Tersoff (force field) run on 4H-germanium finished: G_VRH = 58.07 GPa, polycrystalline Young's modulus (Hill) = 138.8 GPa, stiffness matrix element C11 = 156.7 GPa, stiffness matrix element C12 = 39.45 GPa, stiffness matrix element C13 = 31.26 GPa, stiffness matrix element C33 = 164.9 GPa; vs observed: Ge (Fd-3m): shear modulus 56.4 GPa (isotropic-solid value), Young's modulus 128 GPa
PET-OMAD-S (machine-learned potential) run on rhombohedral ZnPbSSe [R3m, No. 160] finished: G_VRH = 19.73 GPa, polycrystalline Young's modulus (Hill) = 53.85 GPa, stiffness matrix element C11 = 86.16 GPa, stiffness matrix element C12 = 58.10 GPa, stiffness matrix element C13 = 52.22 GPa, stiffness matrix element C33 = 100.0 GPa